Calculated properties

Formula & Case & Method & Remark & Result \\
\hline
Zn2SiO4 glass & reaction Si-O + H2O → Si-OH + H-O of one molecule with one Si-O bond, attack on Si with 4 O ligands, at one bond of length 1.6 Å selected for a low TS, leaving O attached to 1 Si and 1 Zn at 109° relative to the bond & transition-state theory on r²SCAN+rVV10 & not checked against measurements; a learned potential made the glass; other bonds change too; the highest of 2 saddles; includes the molecule's move from another atom, where it may react more easily; no tunnelling or back reaction & log10 of the prefactor in s⁻¹ (including the zero-point term, 25 °C) 13.4; log10 of the prefactor in s⁻¹ (including the zero-point term, 400 °C) 13.4; log10 of the prefactor in s⁻¹ (including the zero-point term, 900 °C) 13.5 \\
NbF5 on an otherwise clean Cu(111) surface & associative (non-dissociative) adsorption at 1.14 nm⁻² & r²SCAN+rVV10 & this method missed its lab check; counts from the monomer, though the vapour can be largely dimers & adsorption energy (negative if bound) -0.57 eV \\